Computed values

Q: What does hybrid DFT (HSE06) give for neutral antisite Te on the Cd sublattice (site 3 of 3) in PbCd3Se2Te2 (space group Pm) (pure-element reservoirs, 32-atom supercell)?
A: The energy of formation is 2.31 eV.

Q: What does DFT (r2SCAN) give for the Sc5Ir4Ga(1 1 0) surface (space group P4/mmm) (4.5 Å thick film)?
A: The average nearest-neighbor distance is 2.656 Å, the film thickness measured between the outermost atomic centers is 2.396 Å and the shortest interatomic distance is 2.610 Å.

Task: estimate the r2SCAN-L result for Mg5AgSn4 (space group P4/mmm).
Answer: density of states N(E) averaged over approximately EF ± 0.2 eV 0.395 states/eV per atom

Q: What does DFT-PBEsol give for Ga4NAs2Sb (space group I-42m)?
A: The average volume per atom is 20.3 Å³ per atom.

Q: What does hybrid DFT (HSE06) give for a Ta atom occupying a Nb lattice site (site 5 of 5) in ordered NbAs0.5P0.5 (space group C2) (on 1 of 16 sublattice sites) (remark: doubtful: the k-points may have missed a band edge, or a crossing of bands)?
A: The computed largest gap near EF is 0.298 eV and the computed energy gap between occupied and unoccupied states is 0.298 eV.

Task: estimate the DFT (r2SCAN) result for neutral antisite Sn on the Sc sublattice (12-fold site) in Sc6Sn2Ge (space group P31m) (27 atoms per supercell).
Answer: mean outward NN displacement Δr around the defect 0.007 Å and largest displacement of a host atom 0.268 Å

Q: What does sX-LDA give for the CdCN2(11-20) surface (space group R-3m) (5.3 Å thick film) (remark: doubtful: it includes the strain energy of another functional's geometry)?
A: The surface energy σ is 0.68 J/m².

Task: estimate the PET-OMat-S (machine-learned potential) result for Ag5Cu4 (space group P31m).
Answer: elastic constant C44 22.89 GPa and Poisson's ratio (Hill) 0.393